r2SCAN meta-GGA predicts that C₄Nb₂TaW (R3m, No. 160) (10% unlike-species pairs, R3m ordering) has a formation energy from the elements of -0.47 eV atom⁻¹.
mTASK gives AuI₄Tl (C2/m, No. 12) a computed Eg of 0.83 eV.
HSE06 hybrid DFT gives Ac₂NaRuSe₆ (Fm3̄m, No. 225) (remark: not the ground state) a magnetic moment of 0.30 μB per atom.
SCAN+rVV10 predicts that C₃₄H₂₄Te₂ (C2/c, No. 15) has a formation energy from the elements of 0.06 eV atom⁻¹.